Simulation summary

[RPBE] elemental ruthenium (space group P63/mmc), stretched along [10-11], otherwise unconstrained: true tensile stress (at 10% tensile strain) = 26.1 GPa, true tensile stress (at 10.6% tensile strain) = 25.4 GPa, true tensile stress (at 11.2% tensile strain) = 22.8 GPa, true tensile stress (at 12.5% tensile strain) = -21.1 GPa
[PBEsol] germanium (space group Fd-3m), [100] tensile test at a constant confining pressure of 8 GPa, other stresses relaxed, stress and strain measured from the hydrostatically compressed state: true tensile stress (at 1% tensile strain) = 1.02 GPa, true tensile stress (at 2.5% tensile strain) = 2.65 GPa, true tensile stress (at 5% tensile strain) = 5.42 GPa, true tensile stress (at 7.5% tensile strain) = 8.21 GPa, true tensile stress (at 10% tensile strain) = 10.9 GPa, true tensile stress (at 12.5% tensile strain) = 13.4 GPa
[PBEsol] nickel monosilicide (space group Pnma), MnP-type phase, cell edges b < a < c, uniaxial strain ⊥ (100), laterally clamped (remark: not well converged with the k-mesh, so an early peak may not be real): true tensile stress (at 18% tensile strain) = 28.6 GPa, true tensile stress (at 21% tensile strain) = 30.1 GPa, true tensile stress (at 24% tensile strain) = 30.2 GPa, true tensile stress (at 27% tensile strain) = 29.5 GPa
[rev-vdW-DF2] boron nitride (space group P63/mmc), layered hexagonal structure, in tension along [0001], other stresses relaxed: true tensile stress (at 15% tensile strain) = 2.06 GPa, true tensile stress (at 17.5% tensile strain) = 2.07 GPa, true tensile stress (at 20% tensile strain) = 2.04 GPa, true tensile stress (at 22.5% tensile strain) = 1.98 GPa
[RPBE] platinum dialuminide (space group Fm-3m), cubic fluorite phase, [111] tensile loading, zero lateral and shear stresses (remark: past the first instability in r2SCAN): true tensile stress (at 17.5% tensile strain) = 12.7 GPa, true tensile stress (at 20% tensile strain) = 13.3 GPa, true tensile stress (at 22.5% tensile strain) = 13.9 GPa, true tensile stress (at 25% tensile strain) = 14.6 GPa, true tensile stress (at 27.5% tensile strain) = 15.1 GPa, true tensile stress (at 30% tensile strain) = 15.2 GPa
[PBEsol] lithium metatantalate (space group R3c), LiNbO3-type phase, stretched in the [2-1-10] direction under uniaxial stress conditions: true tensile stress (at 10% tensile strain) = 12.0 GPa, true tensile stress (at 12.5% tensile strain) = 11.7 GPa
[RPBE] moly disilicide (space group I4/mmm), C11b structure, uniaxial strain perpendicular to (100), in-plane lattice parameters fixed: true tensile stress (at 1.2% tensile strain) = 4.45 GPa, true tensile stress (at 3% tensile strain) = 10.6 GPa, true tensile stress (at 6% tensile strain) = 19.3 GPa, true tensile stress (at 9% tensile strain) = 26.4 GPa, true tensile stress (at 12% tensile strain) = 32.0 GPa, true tensile stress (at 15% tensile strain) = 36.3 GPa
[r2SCAN] gallium monoarsenide (space group F-43m), under uniaxial strain perpendicular to (111), in-plane lattice parameters fixed: true tensile stress (at 1.2% tensile strain) = 1.78 GPa, true tensile stress (at 3% tensile strain) = 4.25 GPa, true tensile stress (at 6% tensile strain) = 7.79 GPa, true tensile stress (at 9% tensile strain) = 10.5 GPa, true tensile stress (at 12% tensile strain) = 12.3 GPa